First-principles data

MgCN2 (P6_3/mmc) was studied in HSE06, where its atomic volume equals 11 Å^3/atom. Within r²SCAN with the coupling to phonons, Cu3Tl2Ga10 (I4/mmm) is found to have an electronic specific heat coefficient γ calculated with r2SCAN of 19.00 mJ/(mol K²).